DFT results

Q: What does HSE06 hybrid DFT give for monoclinic ZnCoF₄ (#14)?
A: The calculated band gap is 4.72 eV.

Q: What does r²SCAN+rVV10 give for monoclinic SbP₅ (#8)?
A: The hole density of states mass is 3.2 m_e, the effective density of valence states at 300 K is 1.4e+20 per cm³ and the distance to the next valence band is 0.57 eV.

Q: What does r²SCAN+rVV10 give for WMo3Te4S4 (P-6m2)?
A: The formation energy is -0.54 eV/atom.

Task: estimate the r2SCAN meta-GGA result for triclinic Sr₂RhRuO₈ (#1).
Answer: mean Bader basin volume (Sr) 17.1 Å³, mean Bader basin volume (Rh) 10.2 Å³, mean Bader basin volume (Ru) 9.2 Å³ and mean Bader basin volume (O) 14.8 Å³

Task: estimate the r²SCAN shifted to the HSE06 gap result for monoclinic LiY₂IrO₆ (#14).
Answer: calculated onset above band gap 0.08 eV, onset of direct absorption at 10 per μm 1.68 eV, direct absorption at 589 nm 16 per μm and efficiency of an ideal solar cell 0.5 μm thick by direct absorption 27.0 %

Q: What does r2SCAN meta-GGA give for rhombohedral Sc₄MgAgGa₂ (#166)?
A: The states at the Fermi level is 0.73 per eV per atom.

Q: What does r²SCAN+rVV10 give for BiICl2 (C2/m)?
A: The electrons per atom (filled shells, Bi 6s) is 2.0, the band centre from the valence band top (filled shells, Bi 6s) is -9.43 eV, the electrons per atom (filled shells, Bi 6p) is 2.0, the electrons per atom (filled shells, I 5p) is 5.2, the band centre from the valence band top (filled shells, I 5p) is -1.00 eV and the electrons per atom (filled shells, Cl 3p) is 5.4.

Task: estimate the r2SCAN meta-GGA result for Ti5Ga (P-62m).
Answer: mean Bader basin volume (Ti) 15.6 Å³ and mean Bader basin volume (Ga) 21.9 Å³

Task: estimate the r²SCAN+U result for trigonal LiSrPuCl₆ (#163).
Answer: volume 28.2 Å³/atom

Task: estimate the r²SCAN+U result for rhombohedral PbPuCl₆ (#148).
Answer: energy above hull 11 meV/atom and density 4.47 g/cm³

Task: estimate the r²SCAN+SOC result for Li2AgI3 (Cc).
Answer: valence spin splitting 0.00 meV, valence spin splitting coefficient α 0.06 eV Å and conduction spin splitting 0.00 meV

Q: What does r2SCAN meta-GGA give for orthorhombic Pu₂Ir₅B₄ (#69)?
A: The plasma frequency is 2.14 eV, the rms Fermi velocity is 2.53 ×10⁵ m/s, the resistivity times mean free path is 37.6 ×10⁻¹⁶ Ω m², the lowest plasma frequency is 1.05 eV, the highest plasma frequency is 2.81 eV and the resistivity times mean free path along best axis is 23.2 ×10⁻¹⁶ Ω m².

Q: What does r2SCAN meta-GGA give for Ru2Rh4Pt3 (C2/m)?
A: The interband ε2 (0.5 eV) is 295, the interband ε2 (0.75 eV) is 155, the interband ε2 (1 eV) is 94, the interband ε2 (1.25 eV) is 64, the interband ε2 (1.5 eV) is 49 and the interband ε2 (2 eV) is 33.

Task: estimate the r2SCAN meta-GGA result for tetragonal Ta₄FeGe₃ (#140).
Answer: mean Bader basin volume (Ta) 15.4 Å³, mean Bader basin volume (Fe) 12.4 Å³ and mean Bader basin volume (Ge) 17.2 Å³

Q: What does r2SCAN meta-GGA give for tetragonal Ti₂Pd₉Pt (#123)?
A: The mean Bader basin volume (Ti) is 9.5 Å³, the mean Bader basin volume (Pd) is 15.8 Å³ and the mean Bader basin volume (Pt) is 17.6 Å³.

Q: What does r2SCAN meta-GGA give for orthorhombic Cs₄Cd₂PbGe (#38)?
A: The mean Bader charge (Cs) is 0.66 e, the mean Bader charge (Cd) is -0.25 e, the mean Bader charge (Pb) is -1.07 e and the mean Bader charge (Ge) is -1.08 e.